CuZnAuSiTe4 [I-4], temperature: 300 | Boltzmann equation in r2SCAN+rVV10 | isotropic average of the lattice thermal conductivity tensor at 300 K (Boltzmann transport, r2SCAN meta-GGA): 1.07 W/m·K | smallest eigenvalue of the κ_L tensor at 300 K (r2SCAN-BTE): 0.80 W/m·K | ratio of largest to smallest principal lattice thermal conductivity at 300 K from the phonon Boltzmann equation at the r²SCAN level: 1.51 | r2SCAN BTE mode-averaged phonon linewidth normalized by frequency at 300 K: 3.89 % | fractional contribution of intermode tunnelling to κ_ph at T = 300 K from the phonon Boltzmann equation in r2SCAN: 8.05 %
Ta3CuO8 [#51] | r2SCANh, of the electrons alone, at long wavelengths | birefringence δ: 0.207 | refraction index: 2.274
YFeB4 [Pbam] | DFT (r2SCAN) | volume per atom: 9.6 Å3/atom
InAuO2 [#166] | DFT (r2SCAN) | magnetic moment: 0.00 μ_B/atom
AuBa2P [#225], temperature: 600, carriers: holes, doping: 19 | DFT (r2SCAN) | AMSET p-type PF_best/PF_worst at 600 K and the optimal doping for the best axis: 1.0 | dimensionless figure of merit at 600 K, optimized over hole concentration, for an assumed phonon thermal conductivity: 1.36 | deformation potential constant for holes: 1.2 eV | AMSET input high-frequency relative permittivity: 14.9
W2Si3As3SeS3 [#146], (10-17) surface plane | r2SCAN+D4 (remark: may be polar) | surface formation energy: 0.88 J/m²
Sn(PO4)F [Pnma] | hybrid DFT (HSE06) | calculated E_gap: 5.03 eV
Nb2Li6O7 [#2] | G0W0@r2SCAN (with r2SCAN's spin-orbit coupling added) | calculated smallest direct gap from G0W0 with spin-orbit coupling: 1.69 eV | calculated G0W0+SOC direct–fundamental gap difference: 0.16 eV